- Cl substituting for Ir at the coincidence interface of IrAl(110) with Ta-terminated WC-type TaN(0001), one solute atom per 1.14 nm², matched at 9:16 surface cells, rotated by 5.9°, TaN strained by -0.4% and -4.2%: r²SCAN (remark: not checked against measurements; an idealized interface, with no sites tried inside the TaN; the host has moments that may be an artifact; the conductor would break within itself first) free-surface segregation energy (substitutional, bulk IrAl reference, solute on the IrAl fracture face, negative = binding) -5.30 eV
- Si substituting for Ir at the metastable form of the coincidence interface of IrAl(110) with O-terminated α-quartz SiO2(0001), interfacial solute density of one atom per 1.27 nm², 10:6 surface cells in coincidence at 0°, SiO$_{2}$ side strained by 1.4% and -0.6%: r²SCAN (remark: not checked against measurements; an idealized interface, with no sites tried inside the SiO2; the partner has distorted; the clean interface may be only metastable; the host has moments that may be an artifact; the fracture surfaces are metastable; the conductor would break within itself first; the bare oxygen-rich face may have a lower form) free-surface segregation energy (substitutional, bulk IrAl reference, solute on the IrAl fracture face, negative = binding) -5.79 eV